Ni3Si (Pm-3m, no. 221), Ti substituting for Ni (TiNi), Δμi ≤ 0 and vacancy E_f ≥ 0 as the only bounds on the rich limits, no limits from other compounds by r²SCAN (remark: not checked against measurements) -> Ti impurity formation energy in the Ni-rich limit, referenced to bulk Ti -0.10 eV, Ti impurity formation energy in the Si-rich limit, referenced to bulk Ti -0.68 eV